Calculated properties

At the LDA level, bismuth at the tin position in Si$_{2}$GeSn (P$\bar{6}$m2, #187) (1 out of 8) shows a density of electronic states g(E) within roughly 0.4 eV on either side of the Fermi level of 0.167 states/eV per atom.